Calculated properties

Within GGA-PBE, the neutral point defect V_P (site 1 of 2) in potassium yttrium platinum phosphide (KYPt2P2) in Pmm2 (24-atom host supercell) is found to have a density of states within about 0.4 eV of the Fermi energy of 0.455 states/eV per atom.
CsCl-type LiPd in Pm-3m was studied in LDA (VWN), where its density of states within about 0.4 eV of the Fermi energy equals 0.329 states/eV per atom.
Within r²SCAN, Mo2GaC MAX phase is found to have a density of states within about 0.4 eV of the Fermi energy of 0.532 states/eV per atom.
Within GGA-PBEsol, the neutral point defect V_N (site 1 of 2) in hafnium niobium nitride (Hf2NbN3) in Immm (30-atom host supercell) is found to have a density of states within about 0.4 eV of the Fermi energy of 0.331 states/eV per atom.
Ge2Si4C in Cm was studied in DFT-LDA, where its density of states within about 0.4 eV of the Fermi energy equals 0.072 states/eV per atom.
Within r²SCAN+SOC, Ta substituting for Hf in D023 HfAl3 in I4/mmm (1 in 10) is found to have a density of states within about 0.4 eV of the Fermi energy of 0.265 states/eV per atom.
Within GGA-PBE, the point defect In_Ga (14-fold site) in Li2RhPtGa4 intermetallic in R-3m (+2% biaxial strain in the (0001) plane (cubic {111}), 1 in 16 substituted) is found to have a density of states within about 0.4 eV of the Fermi energy of 0.333 states/eV per atom.
Within GGA-PBEsol, In4BiP3 in I4mm (remark: doubtful) is found to have a density of states within about 0.4 eV of the Fermi energy of 0.284 states/eV per atom.